Within GGA-PBE, the Y-Ru-Ni compound Y2Ru3Ni [R-3m] ((11-20) biaxial strain, ε = +3%) is found to have an average DOS within approximately ±0.2 eV of the Fermi level of 0.803 states/eV per atom.

Within r2SCAN+rVV10, MgLa2BiO6 [R-3] is found to have an average DOS within approximately ±0.2 eV of the Fermi level of 0.431 states/eV per atom.

Within GGA-PBEsol, the Ir-Cu compound IrCu3 [Cmmm] is found to have an average DOS within approximately ±0.2 eV of the Fermi level of 0.685 states/eV per atom and a mean magnitude of the group velocity on the Fermi surface of 3.852 10⁵ m/s.

Within GGA-PBEsol, the Li-Co-Sn compound Li6CoSn2 [P-62m] (remark: doubtful) is found to have an average DOS within approximately ±0.2 eV of the Fermi level of 0.621 states/eV per atom.

Within optB88-vdW, MnZnO2 [Pmc21] (-1% biaxial strain in the (001) plane) (remark: doubtful) is found to have an average DOS within approximately ±0.2 eV of the Fermi level of 0.054 states/eV per atom and a spin polarization near the Fermi level of 74.13 %.

SiGe2C [P3m1] was studied in rev-vdW-DF2, where its average DOS within approximately ±0.2 eV of the Fermi level equals 0.363 states/eV per atom and its mean magnitude of the group velocity on the Fermi surface equals 6.838 10⁵ m/s.

Within PBE+D3, magnesium selenide (MgSe2) [I4/mmm] is found to have an average DOS within approximately ±0.2 eV of the Fermi level of 0.373 states/eV per atom and a mean magnitude of the group velocity on the Fermi surface of 4.424 10⁵ m/s.

SrCo2As2 [I4/mmm] (+6.75% shear strain between [001] and [110]) was studied in r²SCAN, where its average DOS within approximately ±0.2 eV of the Fermi level equals 0.553 states/eV per atom, its spin polarization near the Fermi level equals 22.13 % and its highest spin magnetic moment among all atomic sites equals 0.623 μB.

Within DFT-LDA, B4N3As [Pmm2] is found to have an average DOS within approximately ±0.2 eV of the Fermi level of 0.046 states/eV per atom.

Within optB88-vdW, vanadium platinum selenide (VPtSe4) [P-3m1] is found to have an average DOS within approximately ±0.2 eV of the Fermi level of 0.453 states/eV per atom, a spin polarization near the Fermi level of 78.12 % and a highest spin magnetic moment among all atomic sites of 1.437 μB.

Within revTPSS, Na4Au2CTe [Amm2] (on the lattice of Na4Au2CSe) (remark: doubtful) is found to have an average DOS within approximately ±0.2 eV of the Fermi level of 0.048 states/eV per atom.

zirconium titanium chromium nitride (ZrTiCr2N4) [P2/m] was studied in GGA-PBEsol, where its average DOS within approximately ±0.2 eV of the Fermi level equals 0.258 states/eV per atom, its spin polarization near the Fermi level equals -63.92 % and its highest spin magnetic moment among all atomic sites equals 2.228 μB.